Computed values

According to ωB97M-V//ωB97X-D3(BJ), gaseous MgBr⁻ (anion of: magnesium monobromide) has a multiplicity of the electronic ground state of 1.

At the PW6B95-D3(BJ)//ωB97X-D3(BJ) level, the exit-channel complex of the gas-phase Si(OCH₃)₄ + AlH₃ → SiH(OCH₃)₃ + AlH₂(CH₃O) ligand exchange (calculated as a singlet) (remark: not checked against measurements) shows a ΔH(298 K) relative to separated reactants of -130.1 kJ/mol.

According to r2SCAN-D4/SMD//B3LYP-D4, the Ge–Si oxidation reaction between HO₂⁻ and the Ge(SiH₃)F₂–SiH₃ molecular cluster model of SiGe in aqueous solution (microsolvated by 3 additional H2O, c(etchant) = 1 mol/L, oxidation in multiple steps) (remark: this method missed its lab check) has a free energy of the pre-reaction complex with respect to the isolated reactants at 25 °C of 10.6 kJ/mol, a relative free energy ΔG of the adduct IM1 at 25 °C (separated reactants taken as zero) of -32.7 kJ/mol, a Gibbs energy of the second transition state relative to the separated reactants (Si-O forms, Ge-Si breaks and Ge-O breaks, 25 °C) of 11.4 kJ/mol, a G_rel of Int2 (bond cleaved without replacement, T = 25 °C, isolated reactants as zero) of -38.9 kJ/mol, a Gibbs energy of the third transition state relative to the separated reactants (Ge-O forms and O-O breaks, 25 °C) of -33.1 kJ/mol and a Gibbs free energy of the product complex relative to the separated reactants at 25 °C of -497.0 kJ/mol.

At the r2SCAN meta-GGA level, a Zn atom (bonded to 4 O; 2.27 Å from the defect) at an O vacancy (charge +2; the missing O was bonded to 1 In, 1 Ga and 1 Zn; nearest metals Zn at 2.3 Å, In at 2.6 Å, Ga at 2.7 Å, Zn at 3.2 Å and In at 3.4 Å) in InGaZnO₄ with an amorphous structure (remark: not checked against measurements; a learned potential made the glass; without the cell's charged background, about 0.2 eV higher per unit of positive charge; with the core hole its sign may differ) shows a ΔEB(Zn 1s, initial state) with respect to the pristine-film Zn average of 0.12 eV and a change in the atom's initial-state Zn 1s binding energy on introducing the defect of 0.22 eV.

At the one-shot HSE06 on r2SCAN+rVV10 orbitals and geometries level, a free-standing (112) film of 6 cation layers cut from anatase (I41/amd) TiO2 (with 1 NH3 taken up on each face per 29 Å² cell) (remark: not checked against measurements; sensitive to the arrangement of H) shows an IP − IP_bare (each from the bulk valence band edge and averaged over both faces) of -1.91 eV.

According to r2SCAN + Boltzmann transport, D022 Al3Ti(112) with one adsorbed H atom per cell (110 Å² surface cell) (remark: this method missed its lab check on pure metals) has a drift-momentum loss fraction 1 − p on electron scattering (specular = 0) of 0.787, a direction-averaged (ρ − ρ_bulk)·d per surface of a thick film of 19.87 μΩ cm nm, a surface-scattering contribution to the resistivity–thickness product per surface, thick-film limit, current along [111̄] of 22.77 μΩ cm nm, a surface-scattering contribution to the resistivity–thickness product per surface, thick-film limit, current along [11̄0] of 16.97 μΩ cm nm, an effective diffuse-scattering area per defect of 10.8 Å² and a resistivity-thickness product increment from surface defects, per unit areal density (1 nm⁻²), referenced to the clean surface of 2.74 μΩ cm nm.

At the r2SCAN+rVV10//rev-vdW-DF2 level, the reaction Zn(C2H5)(dmap)* → Zn(dmap)* + C2H5* on Cu(111) (dmap: 1-dimethylamino-2-propoxide) (remark: the same calculation in rev-vdW-DF2 missed its lab check) shows a forward barrier Ea,fwd, referenced to the adsorbed reactant of 0.23 eV and a transition-state level on the energy profile, with the gas-phase reactant as zero of -1.75 eV.

According to HSE06-D3(BJ)//r2SCAN+rVV10 with a ωB97M-V cluster correction, the etch step (*Ge)3GeH + H2O(g) + H2O(g) → (*Ge)2GeH(OH) + *GeH + H2O(g) (H2O breaking the Ge-Ge back bond, with a second H2O as the proton's relay) on (111) surface of germanium with every outermost atom terminated by a single hydrogen atom (in-plane cell area of 1.25 nm²) (remark: r2SCAN+rVV10 missed its lab check on barriers) has an Ea (from the adsorbed state) of 2.88 eV, a transition-state energy relative to the separated reactants of 2.41 eV, a reverse barrier height measured from the adsorbed product state of 1.72 eV and an overall reaction barrier, taken as the greatest climb from any state to a later one on the energy profile including desorption of 2.88 eV.

At the DFT-LDA level, rutile TiO2 ((100) film clamped to the lattice of RhO2, space group Pnn2, the ideal rutile cell's axes) (remark: not checked against measurements) shows an a-axis lattice constant of 4.532 Å, a b-axis lattice constant of 4.428 Å, a lattice constant c of 3.061 Å and a V/Z of 30.72 Å³.

According to r2SCAN meta-GGA, a Ga atom (bonded to 4 O; 2.62 Å from the defect) at interstitial H (charge -1; as a hydroxyl; nearest metals Ga at 2.4 Å, Ga at 2.6 Å, Ga at 2.6 Å, Ga at 2.8 Å and Zn at 2.8 Å) in amorphous GaZnO_x (Ga/Zn = 5/1) (remark: such values missed their lab check; a learned potential made the glass; it may ionize in a larger cell; metals trap two of the electrons, and in HSE06 such forms are almost never as stable as charge +1; includes a lasting rearrangement of the glass) has a ⁷¹Ga quadrupolar coupling constant C_Q of 17.5 MHz and a quadrupolar asymmetry parameter ηQ of 0.23.

At the HSE06 on r2SCAN geometries level, an O atom (bonded to 2 In and 1 Ga; 3.40 Å from the defect) at an O vacancy holding two H (charge +2; as one H on metal and a hydroxyl; the missing O was bonded to 2 In and 2 Zn; nearest metals Zn at 1.8 Å, In at 2.1 Å, In at 2.4 Å, Zn at 3.0 Å and Ga at 3.4 Å) in amorphous InGaZnO_x (In/Ga/Zn molar ratio 1/1/2) (remark: such values missed their lab check; a learned potential made the glass; the sign means little, as η is near 1) shows a NQCC C_Q for ¹⁷O of -3.61 MHz.

At the HSE06 ΔSCF on r2SCAN+rVV10 geometries level, a surface F atom (bonded to Ga; accepting an H bond from N; level with the surface's top heavy atom; one of 6 alike) of GaN(10-10), with one F on each top Ga and one H on each top N (remark: its lab check passed, but had no case like this) shows an EB(F 1s) (E_vac = 0, calibrated to one experimental line) of 690.47 eV.